| formula | symmetry | case | method | remark | result |
|---|---|---|---|---|---|
| antipolar o-HfO₂ (Pbca) with 6.25% Sc cation substitution compensated by 1.56% vacancies on the O sublattice | - | clamped to the polar phase's (111) plane at 0% biaxial strain, in its own lowest orientation, one quasi-random Hf30Sc2O63 cell | r2SCAN+rVV10 | not checked against measurements | energy relative to the polar Pca21 film -14.6 meV per formula unit |
| pristine nickel (111) substrate | - | C atom (in C6H18N3Ti; bonded to 3 H and N; one of 6 alike) of the adsorbed product of the step Ti(NMe2)4 → Ti(NMe2)3* + NMe2*, coverage 1.20 per nm² | RPBE ΔSCF on r2SCAN+rVV10 geometries | not checked against measurements; the product may have lower forms; the hole is probably overscreened in this small cell; a charge-transfer final state, so the main line may lie higher | core-level C 1s binding-energy shift (relative to C bonded to 3 H and N in gaseous Ti(NMe2)4, a mean over 8 such atoms, after adding the adsorbate-free surface's work function) 0.14 eV |
| pre-reaction complex of the gas-phase protolysis Ga(CH₃O)(CH₃)₂ + CH₃OH → Ga(CH₃O)₂(CH₃) + CH₄ | - | singlet | PW6B95-D3(BJ)//ωB97X-D3(BJ) | not checked against measurements | enthalpy at 298 K relative to the separated reactants -54.8 kJ/mol |
| overlayer of Al₂O₃ on (001)-oriented GaAs terminated by arsenic atoms | - | As atom (bonded to 1 Al at 2.41 Å, 2 Ga at 2.51 to 2.52 Å and 1 As at 2.51 Å; 2.5 Å from the defect's centre; 1.1 Å into the GaAs from the interface) at an As dangling bond (backed by two Ga) (charge +1; 0.8 Å into the GaAs from the interface) in a stack | HSE06 ΔSCF | atoms' shifts narrowly missed their lab check; one small model of the interface | core-level As 3d binding-energy shift (relative to the mean line inside the GaAs without the defect) 0.75 eV |
| Cl diffusion along the Σ5 (210)[001] symmetric tilt grain boundary in fcc Ag | - | - | r2SCAN | this method missed its lab check | energy of the substitutional Cl above the most stable state of Cl there 0.00 eV; energy of the pair of substitutional Cl and a vacancy on Ag sites above the most stable state of Cl there 0.17 eV; energy of the Cl interstitial or interstitialcy above the most stable state of Cl there 0.35 eV |
| rutile SnO2 | P42/mnm | Co on Sn's site, net spin 3 μB at charge 0 and 4 μB at charge -1, in a metastable form at charge 0 | r2SCAN | a lower electronic state was found; such values missed their lab check | relaxation energy (charge 0, from the geometry of charge -1) 0.73 eV; Huang Rhys factor (charge 0, from the geometry of charge -1) 15; effective phonon energy (charge 0, along the 0/-1 configuration coordinate) 40 meV; relaxation energy (charge -1, from the geometry of charge 0) 0.89 eV; Huang Rhys factor (charge -1, from the geometry of charge 0) 18; effective phonon energy (charge -1, along the 0/-1 configuration coordinate) 43 meV |
| amorphous SiO₂ slab bearing 4.1 OH per square nanometer of surface | - | band of the O-H stretch of hydrogen-bonded OH bonded to Mo and Si (one mode per cell) at the reacting site before the step O-H* + O-MoOCl3* → (O)2MoOCl2* + HCl (earlier: MoOCl4 binds at O-H and loses Cl as HCl), 1.5 nm² cell | PBEsol | not checked against measurements; one small patch, and a learned potential made the glass | infrared intensity (per cell, field normal to the surface) 110 km/mol |
| amorphous InGaZnO₄ slab bearing 6.9 OH per square nanometer of surface | - | band of the antisymmetric W-F stretch of F bonded to W (the higher in wavenumber of 2 such; one mode per cell) at the reacting site before the step O-WF5* + H2O → O-WF4(OH)* + HF (earlier: WF6 binds at O-H and loses F as HF), 1.2 nm² cell | PBEsol | such values missed their lab check in r2SCAN+rVV10; one small patch, and a learned potential made the glass; less sure, as it couples to atoms that were held | harmonic wavenumber 576 cm-1 |
| amorphous Si:H at 10 at.% H concentration (cell composition H₁₂Si₁₀₈) | - | reaction Si-Si + CH3OH → Si-OCH3 + H-Si of one molecule with one Si-Si bond, at one 2.45 Å bond picked for a low transition state, with the attacked Si bonded to 1 H and 3 Si, and the leaving Si to 4 Si at angles of 109°, 119° and 122° to the bond | PBE0-D3(BJ) on r2SCAN+rVV10 geometries | not checked against measurements; a learned potential made the glass; some cells of the glass have a lower form | energy of the molecule beside the bond before it reacts (relative to the free gas and the empty glass) -0.56 eV |
| pristine aluminum (111) substrate | - | C atom (bonded to 2 H and C, and to Al of the surface; one of 2 alike) of intact adsorbed C2H4, coverage 0.91 per nm² | PBEsol ΔSCF on r2SCAN+rVV10 geometries | not checked against measurements | core-level C 1s binding-energy shift (relative to C bonded to 2 H and C in gaseous C2H4, after adding the adsorbate-free surface's work function) -3.59 eV |
| alpha-alumina | R-3c | Mo_Al center, charge +1, spin 1, about C1 symmetry, nucleus: Mo with 6 O at 1.94 to 2.05 Å, part of the defect and with the most spin | r2SCAN on HSE06 geometries | not checked against measurements | quadrupole coupling eQVzz/h of ⁹⁵Mo -8.57 MHz |
| Ta₄N₅ | I4/m | bound O–vacancy pair, with the vacancy on the Ta site,, O next to 3 Ta and 1 N, host N displaced off the lattice sites | r2SCAN | - | vibrational energy ħω of O in the fixed host (lowest of three modes) 37 meV; vibrational energy ħω of O in the fixed host (middle of three modes) 59 meV; vibrational energy ħω of O in the fixed host (highest of three modes) 68 meV |
| amorphous oxide with a metal composition of In:Ga:Zn = 3:1:1 | - | O atom (bonded to 2 In and 2 Zn at 1.96 to 2.21 Å), defect-free, quenched sample 5 | r2SCAN | such values missed their lab check; a learned potential made the glass | quadrupole coupling C_Q of ¹⁷O 1.83 MHz; field-gradient asymmetry η 0.23 |
| amorphous oxide with a metal composition of In:Ga:Zn = 2:3:1 | - | In atom (neighbours O at 2.08, 2.14, 2.16, 2.21, 2.41 and 2.43 Å; nearest metal Ga at 3.08 Å; 5.07 Å from the defect) at an O vacancy with one H 3.4 Å away (charge 0; as H on metal; the missing O was bonded to 2 In and 2 Ga; the metals nearest to the vacant site are In at 2.2 Å, In at 2.3 Å, Zn at 2.4 Å, In at 2.7 Å and Ga at 3.2 Å) | HSE06 on r2SCAN geometries | not checked against measurements; a learned potential made the glass; this method's Ga and In couplings were 30 to 70% too small in two measured radicals; the isotropic part lacks core polarization; this form is never the stable one in HSE06 | isotropic ¹¹⁵In hyperfine coupling 90.0 MHz; principal ¹¹⁵In hyperfine value (smallest in size) 89.0 MHz; principal ¹¹⁵In hyperfine value (middle in size) 89.0 MHz; principal ¹¹⁵In hyperfine value (largest in size) 91.0 MHz |
| gas-phase reaction WCl2(OiPr)4 → WCl2(OiPr)3 + OiPr | - | - | a collision-limit estimate on ωB97M-V//PBE0-D3(BJ) | not checked against measurements | log10 of an upper bound on the high-pressure rate constant in s⁻¹ (400 °C) -2.9 |
| non-crystalline Ga-Zn oxide of metal composition Ga:Zn = 1:1 | - | Ga atom (bonded to 4 O at 1.81 to 1.95 Å) (the lower in coupling of 2 such), defect-free, quenched sample 5 | r2SCAN | such values missed their lab check; a learned potential made the glass | quadrupole coupling C_Q of ⁷¹Ga -17.8 MHz; field-gradient asymmetry η 0.64 |
| Sb-doped CdTe (F-43m, 4.5×10²⁰ cm⁻³, 3.12% of Te sites substituted) | - | periodic array of neutral dopants, at the undoped r2SCAN+rVV10 lattice, no spin-orbit coupling | r2SCAN | not checked against measurements; the mass is rough, as the band is strongly mixed | band velocity relative to the undoped band's (corrected for the array's band folding, at the Fermi surface) 0.99 |
| non-crystalline In-Zn oxide of metal composition In:Zn = 1:3 | - | In atom (bonded to 4 O; 3.66 Å from the defect) at an O vacancy with one H 2.5 Å away (charge -1; as H on metal; the missing O was bonded to 1 In and 3 Zn; the metals nearest to the vacant site are Zn at 1.5 Å, Zn at 1.7 Å, In at 2.1 Å, Zn at 2.1 Å and Zn at 3.1 Å) | LAK on r2SCAN geometries | such values missed their lab check, which had only other elements; a learned potential made the glass; it may ionize in a larger cell; metals trap two of the electrons, and in HSE06 such forms are almost never as stable as charge +1; the sign means little, as η is near 1 | quadrupole coupling C_Q of ¹¹⁵In -157 MHz |
| wurtzite GaN | P63mc | Ca on Ga's site next to a vacancy of Ga, net spin 0 μB at charge 0 and 1 μB at charge -1 | HSE06 | - | mass-weighted displacement ΔQ between the charge states (0/-1) 2.21 amu^½ Å; largest displacement of an atom between the charge states (0/-1) 0.13 Å |
| Zn interstitial near the interface of noncrystalline SiO₂ on noncrystalline InGaZnO₄ (model 2) | - | 3.9 Å into the amorphous SiO2 from interface 2, bonded to 3 O at charge +2, unbonded at charge 0 | HSE06 | one site in one model; one charge is only metastable; not converged with the cell's size; its depth differs with its charge; this method missed its lab check | transition level above valence band of amorphous InGaZnO4 (+2/+1) 4.11 eV; transition level below conduction band of amorphous InGaZnO4 (+2/+1) -1.49 eV; transition level above valence band of amorphous SiO2 (+2/+1) 5.05 eV; transition level below conduction band of amorphous SiO2 (+2/+1) 2.42 eV; transition level above valence band of amorphous InGaZnO4 (+2/0) 3.77 eV; transition level below conduction band of amorphous InGaZnO4 (+2/0) -1.15 eV |
| the reaction Mo((CH3)3CN)2(N(CH3)2)* → Mo((CH3)3CN)(N(CH3)2)* + (CH3)3CN* on Mo/Si-terminated tetragonal MoSi2(110) | - | - | RPBE//rev-vdW-DF2 | the saddle has no imaginary mode on a rigid slab | activation barrier from the adsorbed reactant 1.11 eV |
| non-crystalline In-Ga oxide of metal composition In:Ga = 1:2 | - | Ga atom (bonded to 4 O; 3.67 Å from the defect) at interstitial H (charge -1; as H on metal; nearest metals Ga at 1.6 Å, In at 2.5 Å, Ga at 2.7 Å, Ga at 2.8 Å and In at 3.5 Å) | HSE06 on r2SCAN geometries | such values missed their lab check; a learned potential made the glass; usually not the lowest form at this charge; includes a lasting rearrangement of the glass | quadrupole coupling C_Q of ⁷¹Ga 13.9 MHz |
| homogeneous gas-phase silylation step HfCl₄ + Si₂Cl₆ → Hf(SiCl₃)Cl₃ + SiCl₄ | - | - | CCSD(T)//ωB97X-D3(BJ) | not checked against measurements; an atom bridges the metal and another atom in the product | reaction enthalpy at 298 K 104.4 kJ/mol |
| gaseous Ru(CO)4(PF3) | - | name: tetracarbonyl(trifluorophosphine)ruthenium | binary-encounter-Bethe (BEB) theory on G0W0 levels//ωB97X-D3(BJ) | not checked against measurements | peak total electron-impact ionization cross section 23.0 Å²; electron energy at the peak of the ionization cross section 95 eV |
| O vacancy close to an interface in the HfO₂:La/SiO₂/Si(001) stack | - | 1.8 Å into the amorphous HfO2 from interface 2, the first interface of SiO2 with HfO2, total charge 0, reaction: among the atoms of the O vacancy + H2, a step that breaks La-H, Hf-H and Hf-H and forms La-H, Hf-H and Hf-H | r2SCAN | one path at one site in one model; a more direct path may be much lower; only H's modes are counted; not checked against measurements | zero-point correction to the forward barrier (with hydrogen) -0.030 eV; zero-point correction to the forward barrier (with deuterium) -0.021 eV; zero-point correction to the reverse barrier (with hydrogen) -0.030 eV; zero-point correction to the reverse barrier (with deuterium) -0.021 eV; zero-point correction to the reaction energy (with hydrogen) 0.000 eV; zero-point correction to the reaction energy (with deuterium) 0.000 eV |
| SiC | F-43m | Mg on Si's site at the Si core of the 30° Shockley partial, Burgers vector 1/6⟨112⟩, line along ⟨110⟩, glide plane (111), core structure: glide set, with its core atoms paired along the line, one defect per 12.3 Å of line | r2SCAN | this method missed its lab check in Si | binding energy to the dislocation (positive if they attract, Fermi level 0.49 eV above the valence band) 2.67 eV; binding energy to the dislocation (positive if they attract, Fermi level 1.72 eV above the valence band) 0.94 eV |
| a bilayer of GaSe-type Ga2SeTe (Te-Ga-Ga-Se from the bottom) on SnSe2 in AbC BaaB stacking | - | sites lettered from the bottom, anions in capitals, strained to a common lattice | rev-vdW-DF2 | not checked against measurements; rough, as the gap is nearly or fully closed | valence band maximum relative to the vacuum above -5.442 eV; conduction band minimum relative to the vacuum above -5.518 eV |
| monoclinic zirconia | - | Co_Zr center, charge -2, spin 3/2, about C1 symmetry, nucleus: O with 3 Zr at 2.10 to 2.19 Å and 1 Co at 2.32 Å, 2.32 Å from the atom with the most spin | HSE06 | - | isotropic ¹⁷O hyperfine coupling a -8.53 MHz; axial ¹⁷O hyperfine coupling b (A∥ = a + 2b) -1.75 MHz; quadrupole coupling eQVzz/h of ¹⁷O -0.87 MHz; field-gradient asymmetry η 0.55; net spin on the atom (in its Voronoi cell) 0.021 electrons; net s spin on the atom (in its PAW sphere) 0.003 electrons |
| zircon-type hafnium silicate | - | (B_Si + N_O) complex, charge -1, spin 1/2, about Cs symmetry, nucleus: O with 1 B at 1.50 Å and 2 Hf at 2.10 to 2.18 Å, 2.56 Å from the atom with the most spin, mean of 2 alike | HSE06 | - | principal ¹⁷O hyperfine value (smallest in size) -4.60 MHz; principal ¹⁷O hyperfine value (middle in size) -4.72 MHz; principal ¹⁷O hyperfine value (largest in size) -15.4 MHz; core-polarization part of the isotropic ¹⁷O hyperfine coupling 2.59 MHz |
| o-hafnium oxide | Pca2₁ | W_Hf center, charge -3, spin 1/2, about C1 symmetry, nucleus: Hf with 7 O at 2.06 to 2.20 Å, 3.48 Å from the atom with the most spin | r2SCAN on HSE06 geometries | the electron may be partly the host's own | net spin on the atom (in its Voronoi cell) 0.004 electrons |
| atomic W adsorbed on Si-terminated tetragonal WSi2(112) precovered with 4.8 CH per nm² | - | 1.24 nm² cell | optB88-vdW//rev-vdW-DF2 | the same calculation in rev-vdW-DF2 missed its lab check on clean surfaces; the layer rearranges into a higher form than its reference, and a lower one may exist | formation energy (against W(s)) 1.26 eV; change in adsorption energy from the clean surface (positive if weaker) -0.18 eV |
| ruthenium aluminide | Pm-3m | randomly distributed P_Al substitutional defects, 6.1 per 100 lattice sites, or 12% of the Al sites | PBEsol | - | shortest distance from P to the nearest P 3.06 Å; shortest distance from P to the nearest Al 2.88 Å; shortest distance from P to the nearest Ru 2.35 Å; shortest distance from Al to the nearest Al 2.81 Å; shortest distance from Al to the nearest Ru 2.47 Å; shortest distance from Ru to the nearest Ru 2.66 Å |